When NiAs-type NbS (space group P63/mmc) ([1-100] axis strained uniaxially by +3%) is calculated with DFT-LDA, the density of states within about 0.2 eV of the Fermi level is 0.669 states/eV per atom and the mean Fermi velocity is 5.140 10⁵ m/s.

When CaMnAsH (space group P4/nmm) (external pressure of 15 GPa) is calculated with PBEsol+DMFT, the largest lasting moment of a d shell in the paramagnet is 1.718 μB and the largest instantaneous moment of a d shell is 2.491 μB.

We ran HSE06+D3(BJ) on V2S5 (space group P21/m) ([010] axis strained uniaxially by +1%) (remark: doubtful) and found that its theoretical band gap is 0.36 eV.

We ran LDA (VWN) on WAs (space group I41md) (using the TaAs cell parameters) and found that its density of states within about 0.2 eV of the Fermi level is 0.722 states/eV per atom and its mean Fermi velocity is 3.644 10⁵ m/s.

When Sn2Te3 (space group R-3m) ((0001) plane strained biaxially by +3%, remaining dimensions unchanged) is calculated with DFT-LDA, the density of states within about 0.2 eV of the Fermi level is 0.402 states/eV per atom, the energy relative to the unstrained cell is 14.53 meV/atom and the mean in-plane stress, positive in tension is 2.279 GPa.

We ran SCAN on AlMoN2 (space group Pmma) (on the lattice of VMoN2) and found that its theoretical band gap is 0.00 eV.

When C2H4N2Te2 (space group P21/c) is calculated with CAM-B3LYP, the theoretical smallest direct gap is 4.650 eV.

We ran MS-PBEl on MgIrSn2 (space group Cmcm) (+3% [001] uniaxial strain, lateral dimensions fixed) and found that its density of states within about 0.2 eV of the Fermi level is 0.290 states/eV per atom.